First-principles data

Formula; Space group; Method; Magnetic moment [μB per atom]
Na2Nb4O11; #8; DFT-r2SCAN; 0.00
AlAsO4; #13; DFT-PBE; 0.00